DFT results

Cs1 In1 Se2 (No. 119), on the lattice of CsInTe2; DD-r2SCANH; computed lowest direct bandgap: 1.783 eV
In1 O3 Sb1 (No. 33); DFT (PBEsol) (remark: without LO-TO splitting); ω_max(Γ): 579 cm⁻¹
Ag2 Mg1 Ni3 (No. 164); DFT (r2SCAN); enthalpy of formation: 0.18 eV/atom
Mo1 P4 Ta1 W2 (No. 25); DFT (r2SCAN); lattice constant a: 3.248 Å; unit-cell parameter b: 6.443 Å; lattice parameter c: 5.641 Å; density ρ: 10.81 g/cm³; average distance from each atom to its closest neighbor: 2.464 Å
Ca3Mg3In2 (P-62m); r2SCAN+D3(BJ) (remark: doubtful: it includes the strain energy of another functional's geometry); enthalpy of formation: -0.26 eV/atom
As1 B2 N1 (No. 31); GFN1-xTB (tight binding); computed lowest direct bandgap: 1.092 eV
Al2 As1 In2 P1 Sb2 (No. 5), on the lattice of Ga2Al2PSb2As; hybrid DFT (HSE06) (remark: without LO-TO splitting); ω_max(Γ): 455 cm⁻¹
Hg1 Mg1 S4 Zn2 (No. 160); DFT (PBEsol); lowest q = 0 optical phonon frequency ν_opt (minus sign if imaginary): 30.78 cm⁻¹
C1 Ge3 Si4 (No. 38), at 9 GPa; GFN1-xTB (tight binding); atomic volume: 18.5 A^3/atom
Ag2 Ge1 Hg1 S3 Te1 (No. 8); DFT-LDA; enthalpy of formation: -0.22 eV/atom
Hf4ZnAlO2 (P-6m2); DFT (PBEsol) (remark: doubtful: it relaxed to a cell whose proportions differ from the given one's by over 8%); enthalpy of formation: -1.27 eV/atom
Mg3 Se2 Te3 Zn2 (No. 160), +3% biaxial strain in the (10-10) plane, other dimensions held; DFT (r2SCAN); computed electronic band gap: 1.17 eV
Mo2 Si4 Ta1 Ti1 (No. 6); r2SCAN+rVV10; density of states N(E) averaged over approximately E_F ± 0.2 eV: 0.447 states/eV per atom
CuAu-I ordered InGaAs2 (P-4m2), +1% uniaxial strain along [001]; SCAN+rVV10; total energy per atom referenced to zero strain: 1.167 meV per atom; applied uniaxial stress (σ > 0 for tension): 0.656 GPa
CaHe2SnF6 (Fm-3m); TASK (remark: doubtful); electron effective mass m*: 1.06 mₑ
Ta3Ti2CN4 (P-6m2), on the lattice of Ta3V2CN4; WC; density of states N(E) averaged over approximately E_F ± 0.2 eV: 0.524 states/eV per atom; largest local magnetic moment (spin contribution): 0.000 Bohr magnetons